Calculations on a Zn atom (neighbours O at 1.94, 1.96 and 2.02 Å; H at 1.69 Å; nearest metal Ga at 3.08 Å; 1.69 Å from the defect) at an O vacancy holding one H (charge 0; as H on metal; the missing O was bonded to 1 In, 1 Ga and 1 Zn; nearest metals Ga at 1.9 Å, Zn at 2.0 Å, In at 2.1 Å, In at 3.2 Å and In at 3.2 Å) in amorphous In-Ga-Zn oxide (In:Ga:Zn = 2:3:1) with LAK on r²SCAN geometries (remark: not checked against measurements; a learned potential made the glass; it may ionize in a larger cell; the isotropic part lacks core polarization; this form is never the stable one in HSE06) yield a ⁶⁷Zn Fermi contact coupling constant of 50.1 MHz, a ⁶⁷Zn hyperfine principal value (smallest in magnitude) of 47.7 MHz, a ⁶⁷Zn HFC tensor principal value of intermediate magnitude of 48.3 MHz and a ⁶⁷Zn hyperfine principal value (largest in magnitude) of 54.4 MHz.
Calculations on a Zn atom (neighbours O at 1.94, 1.96, 2.00 and 2.09 Å; nearest metal Ga at 2.86 Å; 4.67 Å from the defect) at an O vacancy with one H 2.4 Å away (charge 0; as H on metal; the missing O was bonded to 1 Ga and 3 Zn; the metals nearest to the vacant site are Ga at 1.7 Å, Zn at 2.1 Å, Zn at 2.1 Å, Zn at 2.5 Å and Ga at 3.2 Å) in amorphous Ga-Zn oxide (Ga:Zn = 1:5) with HSE06 on r²SCAN geometries (remark: not checked against measurements; a learned potential made the glass; the isotropic part lacks core polarization; this form is never the stable one in HSE06) yield a ⁶⁷Zn Fermi contact coupling constant of 4.4 MHz, a ⁶⁷Zn hyperfine principal value (smallest in magnitude) of 4.0 MHz, a ⁶⁷Zn HFC tensor principal value of intermediate magnitude of 4.1 MHz and a ⁶⁷Zn hyperfine principal value (largest in magnitude) of 5.1 MHz.
With r2SCAN, we obtain for a Zn atom (neighbours O at 1.90, 1.99, 2.01 and 2.07 Å; nearest metal Zn at 2.81 Å; 4.48 Å from the defect) at an O vacancy holding one H (charge 0; as H on metal; the missing O was bonded to 2 Ga and 1 Zn; nearest metals Ga at 1.8 Å, Ga at 1.8 Å, Ga at 3.5 Å, Zn at 3.6 Å and Zn at 3.6 Å) in amorphous Ga-Zn oxide (Ga:Zn = 1:1) (remark: not checked against measurements; a learned potential made the glass; the isotropic part lacks core polarization; this form is never the stable one in HSE06) a ⁶⁷Zn Fermi contact coupling constant of 15.0 MHz, a ⁶⁷Zn hyperfine principal value (smallest in magnitude) of 14.2 MHz, a ⁶⁷Zn HFC tensor principal value of intermediate magnitude of 14.7 MHz and a ⁶⁷Zn hyperfine principal value (largest in magnitude) of 16.2 MHz.
With HSE06 on r²SCAN geometries, we obtain for a Zn atom (neighbours O at 1.83, 1.85 and 2.40 Å; nearest metal In at 2.80 Å; 2.42 Å from the defect) at an O vacancy holding one H (charge 0; as H on metal; the missing O was bonded to 2 In and 1 Zn; nearest metals In at 1.6 Å, Zn at 2.4 Å, In at 2.4 Å, Ga at 3.0 Å and In at 3.7 Å) in reduced-density amorphous InGaZnO4 (ρ = 4.75 g cm⁻³) (remark: not checked against measurements; a learned potential made the glass; it may ionize in a larger cell; the isotropic part lacks core polarization; this form is never the stable one in HSE06) a ⁶⁷Zn Fermi contact coupling constant of 125 MHz, a ⁶⁷Zn hyperfine principal value (smallest in magnitude) of 112 MHz, a ⁶⁷Zn HFC tensor principal value of intermediate magnitude of 119 MHz and a ⁶⁷Zn hyperfine principal value (largest in magnitude) of 142 MHz.
Calculations on a Zn atom (neighbours O at 1.88, 1.92, 1.97 and 2.10 Å; nearest metal Zn at 2.70 Å; 6.42 Å from the defect) at an O vacancy holding one H (charge 0; as H on metal; the missing O was bonded to 1 In and 2 Zn; nearest metals Zn at 1.6 Å, In at 2.1 Å, In at 2.5 Å, Ga at 3.0 Å and Zn at 3.0 Å) in a-In–Ga–Zn–O with cation ratio In:Ga:Zn = 1:1:4 with HSE06 on r²SCAN geometries (remark: not checked against measurements; a learned potential made the glass; the isotropic part lacks core polarization; this form is never the stable one in HSE06) yield a ⁶⁷Zn Fermi contact coupling constant of 6.2 MHz, a ⁶⁷Zn hyperfine principal value (smallest in magnitude) of 5.5 MHz, a ⁶⁷Zn HFC tensor principal value of intermediate magnitude of 5.7 MHz and a ⁶⁷Zn hyperfine principal value (largest in magnitude) of 7.2 MHz.
Calculations on a Zn atom (neighbours O at 1.88, 1.93 and 2.02 Å; nearest metal In at 2.79 Å; 2.87 Å from the defect) at an O vacancy holding one H (charge 0; as H on metal; the missing O was bonded to 2 In and 1 Zn; nearest metals Zn at 2.0 Å, In at 2.1 Å, In at 2.6 Å, Zn at 2.8 Å and Zn at 3.0 Å) in amorphous In-Zn oxide (In:Zn = 1:5) with LAK on r²SCAN geometries (remark: not checked against measurements; a learned potential made the glass; it may ionize in a larger cell; the isotropic part lacks core polarization; this form is never the stable one in HSE06) yield a ⁶⁷Zn Fermi contact coupling constant of 214 MHz, a ⁶⁷Zn hyperfine principal value (smallest in magnitude) of 200 MHz, a ⁶⁷Zn HFC tensor principal value of intermediate magnitude of 204 MHz and a ⁶⁷Zn hyperfine principal value (largest in magnitude) of 237 MHz.
With HSE06 on r²SCAN geometries, we obtain for a Zn atom (neighbours O at 1.99, 2.03, 2.03 and 2.05 Å; H at 2.02 Å; nearest metal Zn at 2.87 Å; 2.02 Å from the defect) at an O vacancy holding one H (charge 0; as H on metal; the missing O was bonded to 1 In, 1 Ga and 2 Zn; nearest metals In at 1.6 Å, Zn at 2.3 Å, Zn at 2.4 Å, Ga at 2.4 Å and Ga at 3.5 Å) in a-In–Ga–Zn–O with cation ratio In:Ga:Zn = 1:1:2 (remark: not checked against measurements; a learned potential made the glass; the isotropic part lacks core polarization; this form is never the stable one in HSE06) a ⁶⁷Zn Fermi contact coupling constant of 16.1 MHz, a ⁶⁷Zn hyperfine principal value (smallest in magnitude) of 14.2 MHz, a ⁶⁷Zn HFC tensor principal value of intermediate magnitude of 15.3 MHz and a ⁶⁷Zn hyperfine principal value (largest in magnitude) of 18.6 MHz.
With HSE06 on r²SCAN geometries, we obtain for a Zn atom (neighbours O at 1.87, 1.93 and 1.95 Å; nearest metal Zn at 2.69 Å; 4.74 Å from the defect) at an O vacancy holding one H (charge 0; as H on metal; the missing O was bonded to 1 In and 2 Zn; nearest metals Zn at 1.8 Å, Zn at 1.9 Å, In at 2.7 Å, Zn at 3.2 Å and Zn at 3.7 Å) in amorphous In-Zn mixed oxide with a molar In-to-Zn ratio of 1:1 (remark: not checked against measurements; a learned potential made the glass; the isotropic part lacks core polarization; this form is never the stable one in HSE06) a ⁶⁷Zn Fermi contact coupling constant of 5.5 MHz, a ⁶⁷Zn hyperfine principal value (smallest in magnitude) of -0.1 MHz, a ⁶⁷Zn HFC tensor principal value of intermediate magnitude of 0.5 MHz and a ⁶⁷Zn hyperfine principal value (largest in magnitude) of 15.9 MHz.
Calculations on a Zn atom (neighbours O at 1.93 and 1.93 Å; H at 1.66 Å; nearest metal Zn at 2.58 Å; 1.64 Å from the defect) at an O vacancy holding one H (charge 0; as H on metal; the missing O was bonded to 1 In and 3 Zn; nearest metals Zn at 1.6 Å, In at 2.1 Å, Zn at 2.1 Å, Zn at 2.1 Å and Zn at 3.1 Å) in amorphous In-Zn mixed oxide with a molar In-to-Zn ratio of 1:3 with r2SCAN (remark: not checked against measurements; a learned potential made the glass; it may ionize in a larger cell; the isotropic part lacks core polarization; this form is never the stable one in HSE06) yield a ⁶⁷Zn Fermi contact coupling constant of 102 MHz, a ⁶⁷Zn hyperfine principal value (smallest in magnitude) of 92.0 MHz, a ⁶⁷Zn HFC tensor principal value of intermediate magnitude of 96.0 MHz and a ⁶⁷Zn hyperfine principal value (largest in magnitude) of 119 MHz.
With r2SCAN, we obtain for a Zn atom (neighbours O at 1.89, 1.93, 2.10 and 2.12 Å; nearest metal Zn at 2.89 Å; 2.23 Å from the defect) at an O vacancy holding one H (charge 0; as H on metal; the missing O was bonded to 1 In and 2 Zn; nearest metals Zn at 1.9 Å, In at 2.2 Å, Zn at 2.2 Å, In at 2.8 Å and Zn at 3.1 Å) in a-In–Ga–Zn–O with cation ratio In:Ga:Zn = 2:1:3 (remark: not checked against measurements; a learned potential made the glass; it may ionize in a larger cell; the isotropic part lacks core polarization; this form is never the stable one in HSE06) a ⁶⁷Zn Fermi contact coupling constant of 15.9 MHz, a ⁶⁷Zn hyperfine principal value (smallest in magnitude) of 8.5 MHz, a ⁶⁷Zn HFC tensor principal value of intermediate magnitude of 14.3 MHz and a ⁶⁷Zn hyperfine principal value (largest in magnitude) of 24.8 MHz.